DFT results

formula & case & functional & Si-Ge distance at the transition state (a bond that the reaction forms) [Å] & H-H distance at the transition state (a bond that the reaction forms) [Å] & Si-H distance at the transition state (a bond that the reaction breaks) [Å] & Ge-H distance at the transition state (a bond that the reaction breaks) [Å] & lower bound on the transition state's imaginary frequency [cm-1] \\
\hline
H-passivated Si(001)-2×1 & reaction SiH3CH3(g) + H* → SiH2CH3* + H2(g) (exchange with a surface group; the two bonds swap partners) at a surface Ge atom next to Si, calculated in a cell of 2.36 square nanometers & r²SCAN+rVV10 & 3.77 & 0.80 & 2.09 & 2.41 & 308 \\